Calculated properties

Crystal; Symmetry; System; Theory; Remark; Result
Mo2Re2S3Te5; P3m1, no. 156; -; r2SCAN+rVV10; -; "electronic density of states near the Fermi level (within about 0.4 eV) 0.340 states/eV per atom; spin polarization around the Fermi energy 26.85 %; maximum spin magnetic moment on a single atom 0.783 μB"
SrRhAg2F8; I-4m2, no. 119; -; hybrid DFT (HSE06); -; theoretical electronic band gap 0.00 eV
C2Cl4N3P; Cmcm, no. 63; biaxial ε_∥ = -0.75%, (010) plane; PET-OMat-S+D3(BJ) (machine-learned potential); -; mean atomic volume 19.3 Å3/atom
WRh2Ga; I4/mmm, no. 139; -; MACE-MPA-0 (machine-learned potential); -; ΔH_f -0.30 eV per atom
Y4Ta2O11; P-1, no. 2; -; SevenNet-0 (machine-learned potential); -; ΔH_f -3.36 eV per atom
RhPt8; I4/mmm, no. 139; +1.5% uniaxial deformation along [001]; MACE-MPA-0 (machine-learned potential); -; mean atomic volume 15.6 Å3/atom
HfTiN; P4/nmm; on the lattice of HfCrN; DFT (PBEsol); -; theoretical electronic band gap 0.00 eV
RbAuF6; R-3, no. 148; +1% biaxial strain in (0001), no Poisson relaxation; hybrid DFT (HSE06); -; theoretical electronic band gap 4.57 eV
In2GaSe2S; P3m1, no. 156; -; rev-vdW-DF2; -; mean atomic volume 27.0 Å3/atom
Au2Cu3; R-3m, no. 166; -; DFT (r2SCAN); -; mean atomic volume 14.3 Å3/atom
Ni4BGe; P4/mmm, no. 123; -; DFT (PBEsol); -; bulk modulus K 200 GPa
Mo2ReS3Se3; Cm, no. 8; -; DFT-LDA; doubtful: it includes the strain energy of another functional's geometry; ΔH_f -0.69 eV per atom
BaCo6As2; P4/mmm, no. 123; biaxial ε_∥ = +1.6%, (001) plane; SevenNet-0 (machine-learned potential); -; mean atomic volume 15.7 Å3/atom
Co4Pt3Mn2; C2/m; -2.4% biaxial strain in the (001) plane; DFT (PBEsol); -; "longest Pt–neighbour distance in the first coordination sphere 2.717 angstrom; lattice strain Δd/d_0 of the (001) planes 2.409 %"
MnFeAl; I4mm; -; r2SCAN-L; -; net magnetization 0.51 μB/atom
Zr2W3TiC6; P4mm, no. 99; -; PET-OMat-S (machine-learned potential); -; lowest ω_opt(Γ) (< 0 if imaginary) 59.48 cm^-1